First-principles data

[r2SCAN+rVV10] non-polar orthorhombic HfO2 (space group Pbcn) co-doped with 6.25 cat.% Si and 6.25 cat.% Sn, zero pressure, one Hf28Si2Sn2O64 SQS: effective coordination number of Si = 5.8, average bond length of Si = 1.831 Å, effective coordination number of Hf = 5.8, average bond length of Hf = 2.077 Å, effective coordination number of Sn = 5.9, average bond length of Sn = 2.056 Å
[r2SCAN+rVV10] polar orthorhombic (Pca21) ZrO2 with Si on 3.12% of the cation sites and Ce on 3.12% of the cation sites, zero pressure, one Zr30SiCeO64 SQS: effective coordination number of Si = 5.3, average bond length of Si = 1.822 Å, effective coordination number of Zr = 6.6, average bond length of Zr = 2.140 Å, effective coordination number of Ce = 6.7, average bond length of Ce = 2.259 Å